DFT results

Ni2Al3 (space group P-3m1), free-standing 1.2 nm thick (11-20) film, 6 atomic layers, 300 K, current along [0001]
functional: PBEsol on rescaled r2SCAN geometries
remark: not checked against measurements
width-normalized ballistic conductance: 9.11 G₀/nm
area-normalized ballistic conductance: 0.588 ×10¹⁵ S/m²
per-area ballistic conductance ratio (G/A)/(G/A)_bulk: 1.27
conductivity relative to bulk at the same constant relaxation time: 1.01

ligand substitution reaction [Rh(H2O)6]³⁺ + C6H5N3 → [Rh(C6H5N3)(H2O)5]³⁺ + H2O in water, ligand, in any protonation state: benzotriazole
functional: r2SCAN-D4/SMD//B3LYP-D4 with no outer waters
remark: the same calculation in ωB97M-V/SMD missed its lab check; the method's mean absolute error on like measurements is 10.1 log units
binding constant expressed as log10 K at 25 °C: 8.4

H_i in a-In-Ga-Zn-O (In:Ga:Zn = 3:1:1), 168-atom cell, configuration 6
functional: r2SCAN + transition-state theory
remark: a learned potential made the glass; not checked against measurements
proton/deuteron diffusivity ratio (100 °C): 4.6

interstitial oxygen near the interface between SiO2 and Si(111), 0.4 Å into the Si from interface 2, bonded to 2 Si at charge 0
functional: r2SCAN
remark: one site in one model; shallow levels aren't counted
charge state of lowest formation energy over the whole Si band gap: 0.00 e

normal-density SiO2 continuous random network generated by bond switching, reaction Si-O + HCl → Si-Cl + H-O of one molecule with one Si-O bond, attack on Si bonded to 4 O, cleaving one typical 1.61 Å bond to O that bridges 2 Si at 146°
functional: PBE0-D3(BJ) on r2SCAN+rVV10 geometries
remark: barely checked against measurements; the glass is a bond-switching model; probably about 0.2 eV too low, to judge by coupled cluster on molecules; the attacked bond doesn't fully break
ΔE‡ (relative to the separated gas molecule and glass): 1.83 eV
transition-state energy above the molecule's lowest state beside the bond: 1.10 eV

metal-ferroelectric-metal stack of (001)-oriented P4mm PbZr0.5Ti0.5O3 and Pt(001) electrodes at zero bias, 16 cation planes thick, ending in (Zr,Ti)O2 below and PbO above, ordered alloy, fcc Pt strained to fit the film, abrupt single-domain model, at the bottom electrode
functional: r2SCAN+rVV10
remark: this method missed its lab check; includes any change in the interface's bonding
electron barrier with polarization pointing away from the electrode minus that with it pointing toward the electrode: 0.53 eV
effective screening length λ_eff: 0.030 Å

amorphous In-Ga-Zn oxide (In:Ga:Zn = 3:2:1), O atom (bonded to 1 In and 1 Ga; to 2 In and 1 Ga without the defect; 1.68 Å from the defect) at interstitial H (charge +1; as a hydroxyl; nearest metals In at 2.5 Å, Zn at 2.5 Å, Zn at 2.8 Å, In at 2.9 Å and In at 3.0 Å)
functional: r2SCAN
remark: not checked against measurements; a learned potential made the glass; without the cell's charged background, about 0.2 eV higher per unit of positive charge; with the core hole its sign may differ
ΔEB(O 1s, initial state) with respect to the pristine-film O average: -0.12 eV
initial-state O 1s core-level binding energy shift relative to the same atom in the defect-free structure: -0.18 eV

tetragonal HfO2:Ca,Ta (P42/nmc, 3.12% Ca and 6.25% Ta relative to all cations), fully relaxed Hf29Ta2CaO64 supercell, one special quasi-random structure
functional: LDA
remark: the same calculation in r2SCAN+rVV10 missed its lab check; the tetragonal cell is distorted, and is tetragonal only on average
tr(ε^S)/3 (static, relative): 28.6
smallest principal component of the clamped static dielectric tensor: 24.1
intermediate principal low-frequency dielectric constant at constant strain, ionic plus electronic: 30.5
largest eigenvalue of the static dielectric tensor at fixed strain: 31.1